{"formula": "an adlayer of NH on Si/Ti-terminated Ti5Si3(0001)", "case": "1.44 nm² cell", "xc": "rev-vdW-DF2", "mean atoms-in-molecules (Bader) net charge per adsorbate at 10.4 per square nanometre [e]": -1.32}